With PBEsol ΔSCF on r2SCAN+rVV10 geometries, we obtain for a surface O atom (bonded to H and Si, and to Mo of the adsorbate; 0.3 Å below the adsorbate-free surface's top heavy atom) beside the adsorbed product of the step O-MoOCl3* + H → O-MoOCl2* + HCl (earlier: MoOCl4 binds at O-H and loses Cl as HCl) on silanol-terminated SiO2 (α-cristobalite, (101) face) with 4.9 single ≡Si–OH sites per nm² (at a coverage of 0.61/nm²) (remark: its lab check passed, but had no case like this; the product may have lower forms) a core-level O 1s binding energy (from the vacuum level of the adsorbate-free surface, calibrated to one measured line) of 539.24 eV and a core-level O 1s binding-energy shift (relative to the substrate's own line) of 1.30 eV.